Formula  Space group  System  Method  Remark  Result
GeSb2SeTe3  -  sheet  GGA-PBE  doubtful: the k-points may have missed a band edge, or a crossing of bands  calculated bandgap 0.25 eV
PbSi$_{5}$C$_{3}$Ge$_{3}$  P3m1, No. 156  at 4 gigapascals  rev-vdW-DF2  doubtful  DOS within ~0.4 eV of E$_{F}$ 0.278 states/eV per atom